Simulation summary

indium gallium nitride (InGaN2) (No. 156), -2% uniaxial strain along [0001] / GFN1-xTB (tight binding) / lowest zone-center optical phonon frequency (negative if imaginary): 76.93 cm^-1
vanadium-gallium (No. 223), on the lattice of Nb3Ga / DFT-PBEsol / density of states within about 0.2 eV of the Fermi energy: 1.607 states/eV per atom / degree of spin polarisation around E_F: -35.74 % / largest atomic spin magnetic moment: 0.513 μ_B
zinc aluminum selenide (No. 111), +1.5% uniaxial strain along [110], other dimensions held / DFT-PBEsol / ε_s: 9.5
scandium aluminum nitride (ScAlN2) (No. 166), +1% biaxial strain in the (0001) plane / r²SCAN-L / cell volume per atom: 10.0 Å3/atom